| crystal | space group | system | functional | work function [eV] |
|---|---|---|---|---|
| NbVO₄(100) slab | No. 113 | 7.1 Å film | DFT (PBE) | 5.38 |